Compound  Case  Functional  Remark  Result
sublimation 1/2 In2(C4H7O3)2(Me)4(s) → InC6H13O3(g) (C4H7O3 has SMILES COC(=O)C(C)[O-])  molecular crystal, space group P21  r²SCAN+rVV10//rev-vdW-DF2  the same calculation in rev-vdW-DF2 missed its lab check on differences between like compounds  sublimation energy excluding zero-point and thermal contributions 152.1 kJ mol⁻¹; enthalpy change on sublimation at 298 K 145.2 kJ mol⁻¹
a-In–Ga–Zn–O with cation ratio In:Ga:Zn = 1:1:2  Zn atom (with a share of the trapped electrons; neighbours O at 1.96, 2.01 and 2.10 Å; nearest metal In at 2.75 Å; 1.94 Å from the defect) at an O vacancy with one H 4.3 Å away (charge -1; as H on metal; the missing O was bonded to 2 In and 2 Zn; the metals nearest to the vacant site are In at 1.7 Å, Zn at 1.9 Å, Zn at 2.0 Å, Zn at 2.6 Å and Zn at 3.3 Å)  DFT (r2SCAN)  a learned potential made the glass; it may ionize in a larger cell; metals trap two of the electrons, and in HSE06 such forms are almost never as stable as charge +1; includes a lasting rearrangement of the glass  Δns in the atomic sphere relative to the same atom without the defect 0.06